Compound; Space group; System; measured; Theory; Remark; Result
8H-ZnS; No. 186; iodine at the sulfur position (I_S) (site 1 of 4), 1 out of 32; undoped ZnS (8H, P63mc): band gap = 3.83 eV; DFT (PBEsol); doubtful: the moment doesn't fit the electron count, so bands are partly filled on this k-mesh; "calculated largest Eg near the Fermi energy 1.640 eV; calculated E_LUMO − E_HOMO 0.000 eV"
Ba2SiSe5; No. 8; neutral silicon monovacancy (V_Si), 32 atoms per supercell; -; DD-r²SCANH; doubtful: the cell, or its vacuum, may be too small for this result; "calculated largest Eg near the Fermi energy 1.905 eV; calculated E_LUMO − E_HOMO 1.905 eV"
chalcopyrite ZnSnAs2; -; magnesium at the zinc position (Mg_Zn), 1 out of 8; undoped ZnSnAs2 (chalcopyrite, I-42d): band gap = 0.73 eV (at Γ); SCAN0; -; "calculated largest Eg near the Fermi energy 1.339 eV; calculated E_LUMO − E_HOMO 1.339 eV"
Li2MoOF5; Cm; -; -; CAM-B3LYP; doubtful; calculated largest Eg near the Fermi energy 6.865 eV
In2Sb4Se4Te5; -; germanium at the antimony position (Ge_Sb) (site 3 of 4) in a sheet, with 12.5% germanium; -; hybrid DFT (HSE06); doubtful: the run may have ended in a false, metastable or unconverged electronic or spin state; calculated largest Eg near the Fermi energy 0.737 eV
ScInAlN3 (scandium indium aluminum nitride); No. 156; neutral aluminum monovacancy (V_Al) (site 1 of 2), 36 atoms per supercell; -; hybrid DFT (HSE06); -; "calculated largest Eg near the Fermi energy 1.584 eV; total magnetization of the cell 1 μ_B; maximum site-projected spin moment 0.389 μ_B"
Rb2ZnGe (rubidium zinc germanide); No. 63; neutral zinc antisite on the germanium site (Zn_Ge), 32 atoms per supercell; -; hybrid DFT (HSE06); doubtful; calculated largest Eg near the Fermi energy 0.276 eV
CsNaPb2Br6 (cesium sodium lead bromide); No. 146; -; -; mBEEF; -; "calculated largest Eg near the Fermi energy 2.942 eV; calculated E_LUMO − E_HOMO 2.942 eV"
CrO2F2; P21/c; Se substituting for O (site 1 of 2), 1 in 16; -; hybrid DFT (HSE06); doubtful: a label or description may not fit the structure that was computed; "calculated largest Eg near the Fermi energy 1.974 eV; calculated E_LUMO − E_HOMO 1.974 eV"
Zn8S4Se3Te; No. 25; neutral selenium monovacancy (V_Se) (site 1 of 2), 32 atoms per supercell; -; DD-RSH-CAM; -; "calculated largest Eg near the Fermi energy 2.388 eV; calculated E_LUMO − E_HOMO 2.388 eV"
2H-SnS2; -; -; band gap = 2.2 eV (n-type); r²SCAN+D3(BJ); -; "calculated largest Eg near the Fermi energy 1.759 eV; calculated E_LUMO − E_HOMO 1.759 eV"
ScAlTiO5; Cmc21; Cl substituting for O (site 1 of 5), 1 in 30; -; DD-RSH-CAM; doubtful; calculated largest Eg near the Fermi energy 4.063 eV